Simulation summary

amorphous form of In2O3, In atom (bonded to 6 O; 3.64 Å from the defect) at interstitial H (charge -1; as H on metal; nearest metals In at 1.9 Å, In at 2.0 Å, In at 2.9 Å, In at 3.0 Å and In at 3.2 Å) by HSE06 on r2SCAN geometries (remark: such values missed their lab check, which had only other elements; a learned potential made the glass; usually not the lowest form at this charge; the sign means little, as η is near 1) -> C_Q (e²qQ/h) of ¹¹⁵In 208 MHz
amorphous InGaZnO_x (In/Ga/Zn molar ratio 4/1/1), In atom (bonded to 6 O; 3.94 Å from the defect) at interstitial H (charge -1; as H on metal; nearest metals Zn at 1.6 Å, In at 1.8 Å, In at 3.0 Å, Ga at 3.2 Å and In at 3.2 Å) by r²SCAN (remark: such values missed their lab check, which had only other elements; a learned potential made the glass; usually not the lowest form at this charge) -> C_Q (e²qQ/h) of ¹¹⁵In 343 MHz, asymmetry parameter η of the electric field gradient tensor 0.44
amorphous In-Ga-Zn oxide (In:Ga:Zn = 3:1:1), In atom (bonded to 5 O; 3.28 Å from the defect) at an O vacancy (charge +2; the missing O was bonded to 3 In; nearest metals In at 2.1 Å, In at 2.2 Å, In at 2.3 Å, In at 3.2 Å and In at 3.3 Å) by LAK on r2SCAN geometries (remark: such values missed their lab check, which had only other elements; a learned potential made the glass) -> C_Q (e²qQ/h) of ¹¹⁵In -142 MHz
amorphous form of InGaZnO4, In atom (with a share of the trapped electrons; neighbours O at 2.09, 2.10, 2.23 and 2.37 Å; nearest metal In at 2.81 Å; 1.96 Å from the defect) at an O vacancy (charge 0; the missing O was bonded to 2 In and 1 Zn; nearest metals In at 1.7 Å, In at 2.0 Å, Zn at 2.6 Å, Ga at 3.4 Å and Ga at 3.7 Å) by LAK on r2SCAN geometries (remark: such values missed their lab check, which had only other elements; a learned potential made the glass; the sign means little, as η is near 1) -> C_Q (e²qQ/h) of ¹¹⁵In -165 MHz, asymmetry parameter η of the electric field gradient tensor 0.99
amorphous In-Ga-Zn oxide (In:Ga:Zn = 2:1:2), In atom (bonded to 6 O; 3.56 Å from the defect) at an O vacancy (charge 0; the missing O was bonded to 1 In, 1 Ga and 2 Zn; nearest metals Zn at 1.6 Å, Ga at 1.8 Å, Zn at 1.8 Å, In at 2.9 Å and Zn at 3.4 Å) by HSE06 on r2SCAN geometries (remark: such values missed their lab check, which had only other elements; a learned potential made the glass) -> C_Q (e²qQ/h) of ¹¹⁵In 172 MHz
a-InZnO (In:Zn = 1:1), In atom (with a share of the trapped electrons; neighbours O at 2.10, 2.13, 2.19 and 2.21 Å; nearest metal Zn at 2.91 Å; 2.13 Å from the defect) at an O vacancy holding one H (charge -1; as H on metal; the missing O was bonded to 4 In; nearest metals In at 1.9 Å, In at 2.1 Å, In at 2.3 Å, In at 2.6 Å and Zn at 3.1 Å) by LAK on r2SCAN geometries (remark: such values missed their lab check, which had only other elements; a learned potential made the glass; it may ionize in a larger cell; metals trap two of the electrons, and in HSE06 such forms are almost never as stable as charge +1) -> C_Q (e²qQ/h) of ¹¹⁵In -56 MHz, asymmetry parameter η of the electric field gradient tensor 0.07
amorphous In-Ga-Zn oxide (In:Ga:Zn = 2:1:1), In atom (bonded to 5 O; 3.78 Å from the defect) at an O vacancy holding one H (charge +1; as H on metal; the missing O was bonded to 1 In, 1 Ga and 1 Zn; nearest metals Ga at 1.8 Å, In at 2.3 Å, Zn at 2.6 Å, Ga at 3.3 Å and Zn at 3.5 Å) by r²SCAN (remark: such values missed their lab check, which had only other elements; a learned potential made the glass) -> C_Q (e²qQ/h) of ¹¹⁵In 185 MHz, asymmetry parameter η of the electric field gradient tensor 0.45
amorphous InGaZnO_x (In/Ga/Zn molar ratio 10/1/1), In atom (bonded to 5 O; to 6 O without the defect; 2.62 Å from the defect) at an O vacancy holding two H (charge +2; as one H on metal and a hydroxyl; the missing O was bonded to 3 In and 1 Zn; nearest metals In at 1.9 Å, In at 2.3 Å, Zn at 2.6 Å, In at 2.8 Å and In at 3.4 Å) by r²SCAN (remark: such values missed their lab check, which had only other elements; a learned potential made the glass) -> C_Q (e²qQ/h) of ¹¹⁵In 311 MHz, asymmetry parameter η of the electric field gradient tensor 0.45
a-InZnO (In:Zn = 2:1), In atom (bonded to 6 O at 2.12 to 2.24 Å), quenched sample no. 1, free of defects by HSE06 on r2SCAN geometries (remark: such values missed their lab check, which had only other elements; a learned potential made the glass) -> C_Q (e²qQ/h) of ¹¹⁵In -116 MHz
a-InZnO (In:Zn = 5:1), In atom (bonded to 6 O at 2.12 to 2.28 Å), quenched sample no. 2, free of defects by r2SCAN with semicore states (remark: such values missed their lab check, which had only other elements; a learned potential made the glass) -> C_Q (e²qQ/h) of ¹¹⁵In 203 MHz
a-InZnO (In:Zn = 1:2), In atom (bonded to 6 O; 3.86 Å from the defect) at interstitial H (charge -1; as H on metal; nearest metals Zn at 1.5 Å, In at 2.2 Å, Zn at 2.5 Å, In at 2.6 Å and Zn at 2.8 Å) by HSE06 on r2SCAN geometries (remark: such values missed their lab check, which had only other elements; a learned potential made the glass; usually not the lowest form at this charge; includes a lasting rearrangement of the glass) -> C_Q (e²qQ/h) of ¹¹⁵In 148 MHz
amorphous InGaZnO_x (In/Ga/Zn molar ratio 4/2/3), In atom (bonded to 6 O; 2.51 Å from the defect) at interstitial H (charge -1; as a hydroxyl; nearest metals In at 2.3 Å, In at 2.5 Å, Zn at 2.5 Å, In at 2.6 Å and In at 2.8 Å) by HSE06 on r2SCAN geometries (remark: such values missed their lab check, which had only other elements; a learned potential made the glass; metals trap two of the electrons, and in HSE06 such forms are almost never as stable as charge +1; the sign means little, as η is near 1) -> C_Q (e²qQ/h) of ¹¹⁵In 295 MHz
amorphous InGaZnO_x (In/Ga/Zn molar ratio 2/3/1), In atom (bonded to 5 O at 2.13 to 2.18 Å), quenched sample no. 1, free of defects by r²SCAN (remark: such values missed their lab check, which had only other elements; a learned potential made the glass) -> C_Q (e²qQ/h) of ¹¹⁵In -152 MHz, asymmetry parameter η of the electric field gradient tensor 0.64
amorphous In-Ga-Zn oxide (In:Ga:Zn = 5:1:3), In atom (neighbours O at 2.15, 2.15, 2.17, 2.21, 2.22 and 2.44 Å; nearest metal In at 3.24 Å; 2.68 Å from the defect) at interstitial H (charge +1; as a hydroxyl; nearest metals Zn at 2.3 Å, In at 2.6 Å, In at 2.7 Å, In at 2.7 Å and Zn at 3.0 Å) by LAK on r2SCAN geometries (remark: such values missed their lab check, which had only other elements; a learned potential made the glass) -> C_Q (e²qQ/h) of ¹¹⁵In 78 MHz, asymmetry parameter η of the electric field gradient tensor 0.31
amorphous In-Zn oxide (In:Zn = 1:3), In atom (bonded to 5 O; 3.58 Å from the defect) at an O vacancy holding one H (charge -1; as H on metal; the missing O was bonded to 1 In and 3 Zn; nearest metals Zn at 1.5 Å, Zn at 1.7 Å, Zn at 1.8 Å, Zn at 2.6 Å and Zn at 2.9 Å) by LAK on r2SCAN geometries (remark: such values missed their lab check, which had only other elements; a learned potential made the glass; metals trap two of the electrons, and in HSE06 such forms are almost never as stable as charge +1) -> C_Q (e²qQ/h) of ¹¹⁵In -115 MHz
amorphous InGaZnO_x (In/Ga/Zn molar ratio 3/1/2), In atom (bonded to 6 O; to 5 O without the defect; 3.78 Å from the defect) at an O vacancy (charge 0; the missing O was bonded to 1 In, 1 Ga and 2 Zn; nearest metals Ga at 1.7 Å, Zn at 1.8 Å, Zn at 1.9 Å, In at 2.6 Å and Ga at 3.3 Å) by LAK on r2SCAN geometries (remark: such values missed their lab check, which had only other elements; a learned potential made the glass) -> C_Q (e²qQ/h) of ¹¹⁵In 262 MHz
amorphous InGaZnO_x (In/Ga/Zn molar ratio 5/1/6), In atom (bonded to 4 O and 1 H; to 5 O without the defect; 1.95 Å from the defect) at an O vacancy holding one H (charge +1; as H on metal; the missing O was bonded to 2 In and 2 Zn; nearest metals Zn at 2.2 Å, In at 2.2 Å, Zn at 2.6 Å, Zn at 2.6 Å and In at 2.7 Å) by LAK on r2SCAN geometries (remark: such values missed their lab check, which had only other elements; a learned potential made the glass) -> C_Q (e²qQ/h) of ¹¹⁵In 265 MHz
amorphous In-Ga-Zn oxide (In:Ga:Zn = 1:2:1), In atom (bonded to 6 O; 3.63 Å from the defect) at an O vacancy holding one H (charge -1; as H on metal; the missing O was bonded to 3 Ga; nearest metals Ga at 1.4 Å, Zn at 2.0 Å, Ga at 2.3 Å, Zn at 3.0 Å and Ga at 3.2 Å) by LAK on r2SCAN geometries (remark: such values missed their lab check, which had only other elements; a learned potential made the glass; metals trap two of the electrons, and in HSE06 such forms are almost never as stable as charge +1; the sign means little, as η is near 1) -> C_Q (e²qQ/h) of ¹¹⁵In 192 MHz
amorphous In-Ga-Zn oxide (In:Ga:Zn = 1:3:2), In atom (bonded to 5 O; 2.65 Å from the defect) at an O vacancy (charge +2; the missing O was bonded to 1 In and 2 Ga; nearest metals Ga at 2.2 Å, In at 2.6 Å, Ga at 3.0 Å, Zn at 3.4 Å and In at 3.5 Å) by HSE06 on r2SCAN geometries (remark: such values missed their lab check, which had only other elements; a learned potential made the glass; includes a lasting rearrangement of the glass) -> C_Q (e²qQ/h) of ¹¹⁵In 462 MHz
a-InGaO (In:Ga = 2:1), In atom (bonded to 5 O and 1 H; to 6 O without the defect; 2.02 Å from the defect) at an O vacancy holding one H (charge -1; as H on metal; the missing O was bonded to 2 In and 1 Ga; nearest metals In at 1.8 Å, In at 2.2 Å, Ga at 2.9 Å, Ga at 3.2 Å and Ga at 3.2 Å) by LAK on r2SCAN geometries (remark: such values missed their lab check, which had only other elements; a learned potential made the glass; it may ionize in a larger cell; metals trap two of the electrons, and in HSE06 such forms are almost never as stable as charge +1) -> C_Q (e²qQ/h) of ¹¹⁵In -228 MHz